## tetragonal Mg3Pt4Al (space group P4/mmm, #123)
DFT (r2SCAN) results
volume-normalised absorption cross-section of a small spherical particle in water over 400–700 nm: 19 μm²/μm³
volume-normalised absorption cross-section of a small spherical particle in water over 700–1350 nm: 4.9 μm²/μm³

## tetragonal ordered Ta2.5Nb0.5Sn (space group P-4m2, #115)
DFT (r2SCAN) results
shear modulus: 39.6 GPa
Young's modulus E: 111 GPa
Poisson's ratio (μ): 0.40
crystal density: 13.8 g cm⁻³
hydrostatic bulk modulus: 188 GPa
universal anisotropic index: 2.7